First-principles data

the elementary step Ta(NH2)F4* → Ta(NH)F4* + H* on the N-terminated (10-11) surface of ε-phase TaN was studied in rev-vdW-DF2 (remark: this method puts whole depositions too far uphill), where its ΔE of reaction with adsorbates at infinite separation equals -0.95 eV.
Within HSE06 + Boltzmann transport with a constant mean free path, YGe3 (Cmcm) (r2SCAN structure, axes c < a < b) (remark: the same calculation in r2SCAN missed its lab check; so anisotropic that a polycrystal's value can lie far from the mean) is found to have an initial slope dρ_H/dB of the ordinary Hall resistivity for B ∥ a at 295 K (negative if electron-like) of -2.73 ×10⁻¹⁰ m³/C, a weak-field ordinary Hall coefficient at 295 K with the magnetic field along the b axis of 3.06 ×10⁻¹⁰ m³/C, an ordinary Hall resistivity per unit field ρ_H/B at 295 K for weak B along c (negative for electron-like conduction) of 0.730 ×10⁻¹⁰ m³/C and an orientationally averaged weak-field ordinary Hall coefficient at 295 K of 0.352 ×10⁻¹⁰ m³/C.
the surface reaction SiI3CH3_ads → CH3_ads + SiI3_ads on C54 TiSi2(111), Si termination was studied in RPBE//rev-vdW-DF2 (remark: not checked against measurements), where its ΔE of reaction with adsorbates at infinite separation equals -0.23 eV.
Within rev-vdW-DF2, the Cu(100) slab with a single Ag-for-Cu substitution at 1.8 Å depth is found to have a signed vertical distance of Ag above the clean slab's top atoms of -1.68 Å, a Δr(Ag) relative to the lattice site of 0.07 Å, a nearest-neighbor Ag–Cu distance of 2.59 Å, a Bader net atomic charge Q(Ag) of -0.17 e and a maximum host-atom displacement Δr_max of 0.14 Å.